First-principles data

| Crystal | System | Method | Remark | Result |
|---|---|---|---|---|
| BPSG dielectric containing three boron and two phosphorus atoms per 14 silicon atoms (represented by Si28B6P4O75) | reaction P=O + NH3 → P(NH2)-OH of one molecule with one P=O bond, at one 1.45 Å bond picked as typical, with the attacked P bonded to O at 1.45, O at 1.57, O at 1.57 and O at 1.60 Å, and the double bond's O to 1 P | transition-state theory on r²SCAN+rVV10 | not checked against measurements; the glass is a bond-switching model; other bonds change too; may be several orders of magnitude too high; no tunnelling or back reaction | log10 per-bond rate (s⁻¹, equilibrated with 1 bar of gas, 25 °C) -19.7 |
| Hf2Si2O5N2 glass | reaction Hf-N + H2O → Hf-OH + H-N of one molecule with one Hf-N bond, at one 2.08 Å bond picked for a low transition state and for a low product, with the attacked Hf bonded to 3 N and 2 O, and the leaving N to 1 Si and 2 Hf at angles of 97° and 117° to the bond | transition-state theory on r²SCAN+rVV10 | not checked against measurements; a learned potential made the glass; other bonds change too; the search is unsure in glasses with a metal; the attacked bond doesn't fully break; no tunnelling or back reaction | log10 per-bond rate (s⁻¹, equilibrated with 1 bar of gas, 400 °C) 10.2; log10 per-bond rate (s⁻¹, equilibrated with 1 bar of gas, 900 °C) 7.9 |
| hydrogenated amorphous Si network (H12Si108) in which 10% of the atoms are H | reaction Si-Si + H2 → Si-H + H-Si of one molecule with one Si-Si bond, at one 2.33 Å bond picked as typical, with the attacked Si bonded to 4 Si, and the leaving Si to 4 Si at angles of 89°, 111° and 134° to the bond | transition-state theory on r²SCAN+rVV10 | not checked against measurements; a learned potential made the glass; other bonds change too; some cells of the glass have a lower form; no tunnelling or back reaction | log10 per-bond rate (s⁻¹, equilibrated with 1 bar of gas, 400 °C) -6.1; log10 per-bond rate (s⁻¹, equilibrated with 1 bar of gas, 900 °C) -0.5 |
| MgSiO3 glass | reaction Si-O + NH3 → Si-NH2 + H-O of one molecule with one Si-O bond, at one 1.56 Å bond picked for a low transition state and for a low product, with the attacked Si bonded to 4 O, and the leaving O to 1 Si and 1 Mg at an angle of 135° to the bond | transition-state theory on r²SCAN+rVV10 | not checked against measurements; a learned potential made the glass; other bonds change too; the search is unsure in glasses with a metal; the attacked bond doesn't fully break; a higher saddle may lie on the way; no tunnelling or back reaction | log10 per-bond rate (s⁻¹, equilibrated with 1 bar of gas, 400 °C) 1.7; log10 per-bond rate (s⁻¹, equilibrated with 1 bar of gas, 900 °C) 3.4 |